Simulation summary

Compound; Symmetry; Case; Functional; G (small strain) [GPa]
BeTe; F-43m, #216; fully relaxed (111)[11-2] shear deformation; r²SCAN; 36
GaP; F-43m, #216; fully relaxed (111)[11-2] shear deformation; r²SCAN; 48